Computed values

formula, space group, case, functional, 1D u_rms(Sb) at 298 K (r2SCAN) [Å]
Sb₂Se₂S, R3̄m, element: Sb, "r²SCAN+rVV10, harmonic", 0.136